Simulation summary

Hf2TiC3 [P-3m1]; PET-OMAD-S (machine-learned potential); K0: 230 GPa
Hf₄ZrNbN₆ [P3m1, #156]; PET-OMat-S (machine-learned potential); K0: 253 GPa